At the PBEsol ΔSCF on r2SCAN+rVV10 geometries level, a C atom (in C4H12NSi; bonded to 2 H, N and C; one of 2 alike) of the adsorbed product of the step SiH2(NEt2)2 → SiH2(NEt2)* + NEt2* on bare m-HfO₂(1̄11) surface (surface coverage 0.76 nm⁻²) (remark: not checked against measurements; the product may have lower forms) shows a C 1s BE shift vs. the C bonded to C, N and 2 H in bis(diethylamino)silane vapour of 0.03 eV. At the r2SCAN ΔSCF on r2SCAN+rVV10 geometries level, a C atom (in a molecule with no bond to the surface; bonded to 3 C and Ru; one of 3 alike) of intact adsorbed (2,4-dimethylpentadienyl)(ethylcyclopentadienyl)ruthenium on α-cristobalite SiO₂(101) surface with 4.9 single silanol groups per nm² (surface coverage 0.61 nm⁻²) (remark: not checked against measurements) shows a core-level C 1s binding-energy shift (relative to C bonded to 3 C and Ru in gaseous Ru(EtCp)(dmpd), a mean over 3 such atoms) of 0.24 eV, an initial-state part of the C 1s shift (relative to C bonded to 3 C and Ru in gaseous Ru(EtCp)(dmpd), a mean over 3 such atoms) of 0.81 eV and a final-state (screening) part of the C 1s shift (relative to C bonded to 3 C and Ru in gaseous Ru(EtCp)(dmpd), a mean over 3 such atoms) of -0.57 eV. At the r2SCAN ΔSCF on r2SCAN+rVV10 geometries level, a C atom (bonded to H and 2 C) of intact adsorbed hexafluoroacetylacetone (enol) on bare InP(110) surface (surface coverage 0.68 nm⁻²) (remark: not checked against measurements) shows a C 1s BE shift from C bonded to H and 2 C in Hhfac vapor of -2.73 eV, an initial-state part of the C 1s shift (relative to C bonded to H and 2 C in gaseous Hhfac) of -0.80 eV and a final-state (screening) part of the C 1s shift (relative to C bonded to H and 2 C in gaseous Hhfac) of -1.93 eV. At the PBEsol ΔSCF on r2SCAN+rVV10 geometries level, a C atom (in a molecule with no bond to the surface; bonded to 3 H and N; one of 4 alike) of intact adsorbed Zr(NEtMe)4 on β-Si₃N₄ (0001) facet functionalized with NH₂ at 6.0/nm² and NH at 6.0/nm² (surface coverage 0.67 nm⁻²) (remark: not checked against measurements) shows a carbon 1s core-level binding-energy shift relative to gas-phase TEMAZ C bonded to 3 H and N, averaged over 4 atoms of -1.15 eV. According to r2SCAN ΔSCF on r2SCAN+rVV10 geometries, a C atom (bonded to 3 H and C) of intact adsorbed EtNH2 on bare RuAl(110) surface (surface coverage 1.00 nm⁻²) (remark: not checked against measurements) has a core-level C 1s binding-energy shift (relative to C bonded to 3 H and C in gaseous EtNH2, after adding the adsorbate-free surface's work function) of -0.94 eV, an initial-state part of the C 1s shift (relative to C bonded to 3 H and C in gaseous EtNH2, after adding the adsorbate-free surface's work function) of 1.64 eV and a final-state (screening) part of the C 1s shift (relative to C bonded to 3 H and C in gaseous EtNH2, after adding the adsorbate-free surface's work function) of -2.58 eV. According to PBEsol ΔSCF on r2SCAN+rVV10 geometries, a C atom (in C10H10ClHf; bonded to H, 2 C and Hf; one of 10 alike) of reacted HfCp2Cl2 (split into C10H10ClHf (on O) and Cl (on Zr)) on hydroxylated (1̄11) surface of monoclinic ZrO₂ with 4.5 bridging OH groups per nm² (surface coverage 0.75 nm⁻²) (remark: not checked against measurements; other products may be lower) has a core-level C 1s binding-energy shift (relative to C bonded to H, 2 C and Hf in gaseous HfCp2Cl2) of -0.63 eV. According to r2SCAN ΔSCF on r2SCAN+rVV10 geometries, a C atom (in C5H7O2; bonded to 3 H and C; one of 2 alike) of reacted acetylacetone (enol) (split into C5H7O2 (on Ga) and H (on N)) on bare GaN(101̄0) surface (surface coverage 1.01 nm⁻²) (remark: not checked against measurements; other products may be lower) has a core-level shift of C 1s with respect to the C bonded to 3 H and C in gaseous acetylacetone, averaged over 2 such atoms of -1.03 eV, an initial-state part of the C 1s shift (relative to C bonded to 3 H and C in gaseous Hacac, a mean over 2 such atoms) of 0.29 eV and a final-state (screening) part of the C 1s shift (relative to C bonded to 3 H and C in gaseous Hacac, a mean over 2 such atoms) of -1.32 eV. According to HSE06 ΔSCF on r2SCAN+rVV10 geometries, a C atom (bonded to 3 H and C; one of 2 alike) of intact adsorbed iPrOH on fluorinated anatase TiO2(101), with 5.2 terminal F and 5.2 bridging F per nm² (coverage 0.86 per nm²) (remark: not checked against measurements) has a core-level C 1s binding-energy shift relative to C bonded to 3 H and C in gaseous iPrOH, a mean over 2 such atoms of 0.47 eV. According to HSE06 ΔSCF on r2SCAN+rVV10 geometries, a C atom (in C5H5Mg; bonded to H, 2 C and Mg; one of 5 alike) of the adsorbed product of the step MgCp2 → Mg(C5H5)* + C5H5* on bare Ge(100), with buckled dimers (p(2×2)) (coverage 0.78 per nm²) (remark: not checked against measurements; the product may have lower forms) has a ΔEB(C 1s) relative to C bound to H, 2 C and Mg in the free Mg(C5H5)2 molecule of -1.02 eV. At the RPBE ΔSCF on r2SCAN+rVV10 geometries level, a C atom (in C5H14NSi; bonded to 3 H and N) of reacted SiMe3(NMe2) (split into C5H14NSi (on Ti) and H (on Ti)) on pristine titanium (0001) substrate (surface coverage 0.84 nm⁻²) (remark: not checked against measurements; other products may be lower) shows a core-level C 1s binding-energy shift (relative to C bonded to 3 H and N in gaseous SiMe3(NMe2), after adding the adsorbate-free surface's work function) of -0.93 eV. At the RPBE ΔSCF on r2SCAN+rVV10 geometries level, a C atom (bonded to H, 2 C and Ru, and to Rh of the surface) of intact adsorbed Ru(EtCp)2 on pristine rhodium (111) substrate (surface coverage 1.01 nm⁻²) (remark: not checked against measurements; partly dissociated, with a bond stretched by over 18%) shows a ΔEB(C 1s) after adding the work function Φ of the adsorbate-free surface, relative to C bound to H, 2 C and Ru in gaseous (EtCp)2Ru (1.43, 1.43 and 2.18 Å from its non-H neighbors) of -0.63 eV. At the PBEsol ΔSCF on HSE06 geometries level, a C atom (bonded to 1 H at 1.11 Å and 3 Si at 1.94 to 1.99 Å; bonded to the added H; 6.9 Å into the 4H-SiC from the other interface) at interstitial H (charge +1; 7.3 Å into the 4H-SiC from the interface) in a stack of nitrided SiO₂/4H-SiC(112̄0) (remark: atoms' shifts narrowly missed their lab check; one small model of the interface) shows a ΔEB(C 1s) relative to the same atom in the defect-free system of 1.51 eV, a C 1s chemical shift due to initial-state effects, relative to the same atom in the defect-free system of 1.53 eV and a screening part of the defect-induced C 1s core-level shift (same atom, with vs. without the defect) of -0.02 eV. At the PBEsol ΔSCF on r2SCAN+rVV10 geometries level, a C atom (bonded to 3 H and C; one of 2 alike) of intact adsorbed iPrOH on O(2×1)/Mo(110) with threefold-hollow adsorption at θ_O = 0.5 (surface coverage 0.89 nm⁻²) (remark: not checked against measurements; the hole is probably overscreened in this small cell) shows a core-level C 1s binding-energy shift (relative to C bonded to 3 H and C in gaseous iPrOH, a mean over 2 such atoms, after adding the adsorbate-free surface's work function) of -0.20 eV. According to r2SCAN ΔSCF on r2SCAN+rVV10 geometries, a C atom (bonded to H, 2 C and Hf; one of 5 alike) of intact adsorbed HfCp2Cl2 on pristine ruthenium (0001) substrate (surface coverage 0.99 nm⁻²) (remark: not checked against measurements; partly dissociated, with a bond stretched by over 18%) has a core-level C 1s binding-energy shift (relative to C bonded to H, 2 C and Hf in gaseous HfCp2Cl2, after adding the adsorbate-free surface's work function) of -1.04 eV, an initial-state part of the C 1s shift (relative to C bonded to H, 2 C and Hf in gaseous HfCp2Cl2, after adding the adsorbate-free surface's work function) of 0.92 eV and a final-state (screening) part of the C 1s shift (relative to C bonded to H, 2 C and Hf in gaseous HfCp2Cl2, after adding the adsorbate-free surface's work function) of -1.96 eV. At the r2SCAN ΔSCF on r2SCAN+rVV10 geometries level, a C atom (in C5H7O2; bonded to 3 H and C; one of 2 alike) of reacted acetylacetone (enol) (split into C5H7O2 (on Al) and H (on O)) on bare α-Al2O3(0001) (coverage 0.73 per nm²) (remark: not checked against measurements; other products may be lower) shows a core-level shift of C 1s with respect to the C bonded to 3 H and C in gaseous acetylacetone, averaged over 2 such atoms of -0.68 eV, an initial-state part of the C 1s shift (relative to C bonded to 3 H and C in gaseous Hacac, a mean over 2 such atoms) of 0.27 eV and a final-state (screening) part of the C 1s shift (relative to C bonded to 3 H and C in gaseous Hacac, a mean over 2 such atoms) of -0.95 eV. At the PBEsol ΔSCF on r2SCAN+rVV10 geometries level, a C atom (in CF2; bonded to 2 F, and to 2 Si of the surface) of reacted CF2 (inserted into a surface Si-Si bond) on F-terminated Si(100)-(2×1) (one F per dimer atom) (surface coverage 0.85 nm⁻²) (remark: not checked against measurements; other products may be lower) shows a C 1s CLS relative to C coordinated to 2 F in an isolated CF₂ molecule of -4.52 eV.